Calculations on As1 In4 P1 Sb2 in No. 160 with GGA-PBEsol yield a single-crystal elastic constant C44 of 20.57 GPa, a polycrystalline Poisson's ratio ν (Hill average) of 0.304, a HV (empirical estimate) of 3.375 GPa, a polycrystalline longitudinal elastic wave velocity vl of 3.805 km s⁻¹, a transverse elastic wave velocity in the polycrystal of 2.018 km s⁻¹ and a Debye temperature ΘD from the average sound velocity of 214.7 K. With EAM (force field), we obtain for Ag1 Al1 Zr2 in No. 123 a single-crystal elastic constant C44 of 35.68 GPa, a polycrystalline Poisson's ratio ν (Hill average) of 0.401, a polycrystalline longitudinal elastic wave velocity vl of 4.422 km s⁻¹, a transverse elastic wave velocity in the polycrystal of 1.796 km s⁻¹ and a Debye temperature ΘD from the average sound velocity of 221.0 K.